Simulation summary

compound & system & functional & remark & ionization energy averaged over both surfaces [eV] & average electron affinity (EA) of the top and bottom surfaces [eV] & computed energy band gap (counting any surface states) [eV] \\
\hline
M-phase (P21/c) ZrO$_2$ (-101) film with 8 layers of metal ions and vacuum on both sides & 1 × (2 N replacing 3 O) per surface in a 35 Å² cell & one-shot HSE06 on r2SCAN+rVV10 orbitals and geometries & not checked against measurements; the k-mesh can miss a band edge & 6.96 & 2.14 & 4.81 \\